| compound | space group | functional | bulk modulus by the RPA [GPa] | experiment |
|---|---|---|---|---|
| AcAgBi₂ | P4/nmm, #129 | the RPA on the bulk modulus (on r²SCAN's orbitals) | 57.8 | - |
| half-Heusler ScPdBi | F-43m | the RPA on the bulk modulus (on r²SCAN's orbitals) | 99.2 | - |
| N₄YZr₃ | R3̄m, #166 | the RPA on the bulk modulus (on r²SCAN's orbitals) | 241 | - |
| AgCu₂PSe₄ | I4̄2m, #121 | the RPA on the bulk modulus (on r²SCAN's orbitals) | 71 | - |
| CdInAlTe4 | I-4 | the RPA on the bulk modulus (on r²SCAN's orbitals) | 32 | - |
| HfNb₁₄Ta | Cmmm, #65 | the RPA on the bulk modulus (on r²SCAN's orbitals) | 169 | - |
| CdAl4As4S | R3m | the RPA on the bulk modulus (on r²SCAN's orbitals) | 72.1 | - |
| Ni₉Sb₂Ta | P4/mmm, #123 | the RPA on the bulk modulus (on r²SCAN's orbitals) | 186 | - |
| BCTa₂ | Cmcm, #63 | the RPA on the bulk modulus (on r²SCAN's orbitals) | 301 | - |
| Hf3ZrN4 | P63/mmc | the RPA on the bulk modulus (on r²SCAN's orbitals) | 277 | - |
| BCu₂GaS₄ | I4̄, #82 | the RPA on the bulk modulus (on r²SCAN's orbitals) | 100 | - |
| AlGaTe₄Zn | I4̄, #82 | the RPA on the bulk modulus (on r²SCAN's orbitals) | 37.4 | - |
| SbSc₅Se₄ | Immm, #71 | the RPA on the bulk modulus (on r²SCAN's orbitals) | 82.4 | - |
| Cu₂Ga₂SeTe₃ | C2, #5 | the RPA on the bulk modulus (on r²SCAN's orbitals) | 58.8 | - |
| CHf₂Tl MAX phase | - | the RPA on the bulk modulus (on r²SCAN's orbitals) | 142 | - |
| Os₃Ta | P6₃/mmc, #194 | the RPA on the bulk modulus (on r²SCAN's orbitals) | 354 | - |
| NPV₃ | Cmcm, #63 | the RPA on the bulk modulus (on r²SCAN's orbitals) | 229 | - |
| A15 Nb₃Sn | Pm3̄n, #223 | the RPA on the bulk modulus (on r²SCAN's orbitals) | 171 | bulk modulus = 165 GPa (A15, 35 K, adiabatic) |
| 4H-SZn | - | the RPA on the bulk modulus (on r²SCAN's orbitals) | 78.8 | SZn (sphalerite, F-43m): bulk modulus = 76.5 GPa (isothermal) |
| CHfZr | C2/m, #12 | the RPA on the bulk modulus (on r²SCAN's orbitals) | 140 | - |
| AlAs | - | the RPA on the bulk modulus (on r²SCAN's orbitals) | 75.7 | bulk modulus = 77 GPa (zincblende) |
| AsBeGeP | Cc, #9 | the RPA on the bulk modulus (on r²SCAN's orbitals) | 87 | - |
| TlPaO3 | Pm-3m | the RPA on the bulk modulus (on r²SCAN's orbitals) | 156 | - |
| AlGeO₃ | P3̄1m, #162 | the RPA on the bulk modulus (on r²SCAN's orbitals) | 153 | - |
| CN₃Zr₄ | R3̄m, #166 | the RPA on the bulk modulus (on r²SCAN's orbitals) | 259 | - |
| AuRuSc₂ | Fm3̄m, #225 | the RPA on the bulk modulus (on r²SCAN's orbitals) | 135.8 | - |
| CuIn₃P₂S₂ | P4̄m2, #115 | the RPA on the bulk modulus (on r²SCAN's orbitals) | 79 | - |
| sulvanite Cu₃NbS₄ | P4̄3m, #215 | the RPA on the bulk modulus (on r²SCAN's orbitals) | 42.3 | - |
| AuPd | R3̄m, #166 | the RPA on the bulk modulus (on r²SCAN's orbitals) | 178.7 | - |
| antiperovskite BrK₃O | - | the RPA on the bulk modulus (on r²SCAN's orbitals) | 23 | - |
| L10 GaTi | - | the RPA on the bulk modulus (on r²SCAN's orbitals) | 125 | - |
| HfO₄Zn₂ | P4₃22, #95 | the RPA on the bulk modulus (on r²SCAN's orbitals) | 177 | - |